According to HSE06, a (0 1 0)-oriented monoclinic ordered Zr0.5Ti0.5S2 surface (space group P2_1/m, #11) (5.5 Å film) has a valence band maximum below the vacuum level of 6.65 eV.
At the PBE level, the Se_S defect in a sheet of Ga1 S1 (1 in 18) shows a valence band maximum below the vacuum level of 6.25 eV.
According to PBEsol, the S_Se^{×} defect in a sheet of Hf1 S1 Se1 (36-atom cell) has a valence band maximum below the vacuum level of 5.77 eV.
According to revPBE, a (0 0 1)-oriented tetragonal ordered Ge0.5Si0.5O2 surface (space group P-42_1m, #113) (11.2 Å film) has a valence band maximum below the vacuum level of 6.14 eV.
At the PBE level, a (0 0 1)-oriented pyrite-type PtSb2 surface (13.1 Å film) shows a valence band maximum below the vacuum level of 4.60 eV.
According to PBEsol, a (11-20)-oriented rhombohedral ordered Mg0.5Zn0.5Te surface (space group R3m, #160) (6.6 Å film) has a valence band maximum below the vacuum level of 5.45 eV.
According to PBE, the (100) surface of tetragonal WO3 (space group P4/ncc) (10.7 Å film) has a valence band maximum below the vacuum level of 8.61 eV.
At the r2SCAN level, the (100) surface of Al2SeS (space group Pmn21) (5.6 Å film) shows a valence band maximum below the vacuum level of 5.17 eV.
At the PBE level, the (110) surface of In2Si2O7 (space group C2/m) (10.5 Å film) shows a valence band maximum below the vacuum level of 7.24 eV.
According to HSE06@PBE, a (0001)-oriented corundum-type In2O3 surface (space group R-3c, #167) (9.7 Å film) has a valence band maximum below the vacuum level of 7.72 eV. In the lab, In2O3 (Ia-3) shows an ionisation energy of 8.15 eV.
According to PBE, the (11-20) surface of NaBiSe2 (space group R3m) (7.4 Å film) has a valence band maximum below the vacuum level of 5.11 eV.
At the HSE06@PBE level, the (010) surface of Ag3SnP7 (space group P21/m) (16.5 Å film) shows a valence band maximum below the vacuum level of 5.46 eV.
At the HSE06@PBE level, a (11-20)-oriented wurtzite MgSe surface (space group P6_3mc, #186) (10.5 Å film) shows a valence band maximum below the vacuum level of 6.88 eV.
According to revPBE, a (11-20)-oriented wurtzite BN surface (7.7 Å film) has a valence band maximum below the vacuum level of 6.50 eV.
According to LDA, a freestanding sheet of As3 Bi2 Br3 In2 (remark: doubtful) has a valence band maximum below the vacuum level of 5.78 eV.
According to HSE06@PBE, a freestanding sheet of orthorhombic ordered W0.5Mo0.5Te2 (space group Pmma, #51) (2 layers) has a valence band maximum below the vacuum level of 4.82 eV.
According to HSE06@PBE, the Sb_P defect in a sheet of P (3.12% Sb) (remark: doubtful) has a valence band maximum below the vacuum level of 6.59 eV.
At the rev-vdW-DF2 level, a freestanding sheet of rhombohedral Bi1 Sb1 Sn1 Te4 (space group R3m, #160) (1 layer) shows a valence band maximum below the vacuum level of 5.21 eV.
According to LDA, a (0 1 0)-oriented orthorhombic Si5 Sn1 surface (space group Imm2, #44) (11.9 Å film, hydrogen-capped) has a valence band maximum below the vacuum level of 4.35 eV.
According to PBE, a (1 0 0)-oriented orthorhombic Ge1 Sc2 Se1 Te3 surface (space group Imm2, #44) (11.6 Å film) has a valence band maximum below the vacuum level of 4.81 eV.
At the revTPSS level, a freestanding sheet of rhombohedral Ge1 Sb2 Se4 (space group R3m, #160) (1 layer) (remark: doubtful) shows a valence band maximum below the vacuum level of 5.66 eV.
At the PBE+D4 level, a freestanding sheet of Al4 Ga2 Se5 Te1 (remark: doubtful) shows a valence band maximum below the vacuum level of 5.95 eV.
According to PBE, the (0 0 1) facet of oldhamite (CaS) (8.5 Å film) has a valence band maximum below the vacuum level of 4.84 eV.
According to RPBE, a (1 1 0)-oriented cubic Cl2 Pb1 surface (space group Fm-3m, #225) (4.9 Å film) has a valence band maximum below the vacuum level of 6.72 eV.